Relaxed structures from a DFT study of the etch step (*GeH)(*Si)2SiH + HCl(g) → (*Si)2SiHCl + *GeH2 (HCl breaking the Si-Ge dimer bond) on Si0.5Ge0.5(100)-(2×1), with one H on each dimer atom

They can include metastable forms, forms that only their symmetry keeps from distorting, and reference structures, such as a clean host or a free molecule. Many lattices were held, and may come from another functional. Learned potentials proposed many of the starting structures, and made any amorphous part.

A slab (1 Cl, 28 Ge, 25 H and 28 Si atoms), relaxed in r2SCAN+rVV10 with the first 32 atoms held:
82
Lattice="11.0667 0 0 0 11.0667 0 0 0 25" pbc="T T F"
H 3.598 0.842 6.015
H 9.121 0.841 6.005
H 4.704 1.916 6.021
H 10.257 1.954 6.036
H 0.807 3.582 6.037
H 6.372 3.599 6.016
H 1.93 4.685 6.029
H 7.483 4.721 6.046
H 9.133 6.326 6.044
H 3.584 6.371 6
H 4.724 7.489 6.036
H 10.237 7.505 6.044
H 0.831 9.102 6.049
H 6.342 9.119 6.042
H 1.928 10.234 6.016
H 7.467 10.225 6.018
Ge 2.767 0 6.959
Ge 8.3 0 6.959
Si 0 2.767 6.959
Ge 5.533 2.767 6.959
Ge 2.767 5.533 6.959
Si 8.3 5.533 6.959
Si 0 8.3 6.959
Si 5.533 8.3 6.959
Si 1.383 1.383 8.343
Ge 6.917 1.383 8.343
Si 4.15 4.15 8.343
Ge 9.683 4.15 8.343
Si 1.383 6.917 8.343
Si 6.917 6.917 8.343
Ge 4.15 9.683 8.343
Ge 9.683 9.683 8.343
Si 2.723 2.807 9.674
Si 0.054 5.511 9.705
Ge 5.532 5.536 9.729
Ge 2.753 8.28 9.746
Si 8.255 8.301 9.689
Si 5.548 11.047 9.719
Ge 11.064 0.047 9.766
Ge 8.333 2.743 9.794
Ge 4.116 1.385 10.992
Ge 9.663 6.895 10.989
Si 1.365 4.122 11.137
Si 6.935 4.167 11.07
Si 1.398 9.705 11.066
Si 9.717 1.401 11.24
Ge 4.159 6.921 11.232
Ge 6.905 9.666 11.175
Ge 5.535 2.776 12.373
Si 8.278 5.543 12.37
Ge 11.046 8.326 12.365
Si 2.767 11.058 12.371
Si 0.039 2.762 12.592
Ge 2.728 5.485 12.62
Ge 8.339 11.06 12.645
Si 5.538 8.306 12.654
Si 1.46 1.287 13.839
Si 4.088 9.781 13.85
Ge 6.823 1.434 13.945
Ge 9.63 4.235 13.869
Si 6.988 6.837 13.856
Ge 1.273 6.973 13.927
Si 9.778 9.608 13.922
Ge 4.223 4.073 13.96
Si 4.994 0.455 15.136
Si 6.062 5.079 15.126
Ge 8.793 7.786 15.14
Ge 2.255 8.874 15.104
Si 0.499 10.594 15.082
Ge 3.257 2.18 15.172
Ge 7.772 3.319 15.177
Si 10.517 6.05 15.156
H 5.365 0.033 16.515
H 5.717 5.494 16.516
H 0.157 10.988 16.479
H 2.826 2.544 16.607
H 8.181 2.978 16.627
H 10.869 5.656 16.55
H 8.363 8.162 16.574
H 2.655 8.508 16.559
H 2.706 9.878 17.764
Cl 2.763 10.893 18.556

A slab (1 Cl, 28 Ge, 25 H and 28 Si atoms), relaxed in r2SCAN+rVV10 with the first 32 atoms held:
82
Lattice="11.0667 0 0 0 11.0667 0 0 0 25" pbc="T T F"
H 3.598 0.842 6.015
H 9.121 0.841 6.005
H 4.704 1.916 6.021
H 10.257 1.954 6.036
H 0.807 3.582 6.037
H 6.372 3.599 6.016
H 1.93 4.685 6.029
H 7.483 4.721 6.046
H 9.133 6.326 6.044
H 3.584 6.371 6
H 4.724 7.489 6.036
H 10.237 7.505 6.044
H 0.831 9.102 6.049
H 6.342 9.119 6.042
H 1.928 10.234 6.016
H 7.467 10.225 6.018
Ge 2.767 0 6.959
Ge 8.3 0 6.959
Si 0 2.767 6.959
Ge 5.533 2.767 6.959
Ge 2.767 5.533 6.959
Si 8.3 5.533 6.959
Si 0 8.3 6.959
Si 5.533 8.3 6.959
Si 1.383 1.383 8.343
Ge 6.917 1.383 8.343
Si 4.15 4.15 8.343
Ge 9.683 4.15 8.343
Si 1.383 6.917 8.343
Si 6.917 6.917 8.343
Ge 4.15 9.683 8.343
Ge 9.683 9.683 8.343
Si 2.73 2.788 9.674
Si 0.047 5.53 9.705
Ge 5.531 5.536 9.726
Ge 2.756 8.277 9.75
Si 8.28 8.291 9.687
Si 5.53 11.054 9.72
Ge 11.06 0.05 9.767
Ge 8.33 2.745 9.791
Ge 4.086 1.357 11.04
Ge 9.696 6.928 11.04
Si 1.367 4.124 11.091
Si 6.934 4.17 11.068
Si 1.396 9.706 11.063
Ge 6.91 9.661 11.122
Si 9.713 1.406 11.239
Ge 4.162 6.917 11.236
Ge 5.525 2.778 12.371
Si 8.282 5.552 12.368
Ge 0.034 8.37 12.447
Si 2.723 11.008 12.44
Si 0.047 2.796 12.553
Ge 2.708 5.458 12.589
Si 5.575 8.319 12.615
Ge 8.306 11.049 12.605
Si 1.431 1.333 13.841
Ge 6.82 1.434 13.931
Ge 9.635 4.244 13.858
Si 6.991 6.844 13.85
Si 9.728 9.632 13.933
Si 4.13 9.739 13.854
Ge 4.213 4.076 13.954
Ge 1.318 6.945 13.952
Si 10.862 0.232 15.136
Si 4.995 0.449 15.129
Si 6.061 5.08 15.113
Ge 3.256 2.179 15.176
Ge 7.771 3.324 15.157
Si 10.528 6.05 15.16
Ge 8.792 7.782 15.153
Ge 2.948 8.201 15.242
H 9.832 1.272 15.42
H 3.991 7.173 15.717
H 5.357 0.045 16.519
H 5.735 5.477 16.513
H 2.351 8.84 16.493
H 2.838 2.527 16.62
H 8.174 2.983 16.61
H 10.856 5.646 16.557
H 8.355 8.149 16.588
Cl 0.461 10.736 17.016
